{"compound": "a rearranged form of bare monoclinic HfO2(001), after adsorbing 5.7 HBr per nm²", "system": "1.05 nm² cell", "method": "HSE06//r2SCAN+rVV10", "remark": "a rebuilt layer, which a real surface needn't reach", "shift of the vacuum level from the unmodified surface (against the potential deep in the slab) [eV]": 0.03}